First-principles data

formula	space group	functional	formation energy [eV/atom]
rhombohedral Na₂CaMnBr₆	#146	r2SCAN+U+rVV10	-1.76